DFT results

the reaction cyclo[CH(CH3)CH2CH2CH2CH2]* → cyclo[C(CH3)CH2CH2CH2CH2]* + H* on Rh(111)
functional: rev-vdW-DF2
TS C···H distance (bond cleavage): 1.56 Å
ν‡ (magnitude of the imaginary frequency, fixed slab): 874 1/cm
total net Bader charge of the adsorbed species in the TS geometry: 0.02 e
zero-point energy contribution to the forward activation barrier: -0.15 eV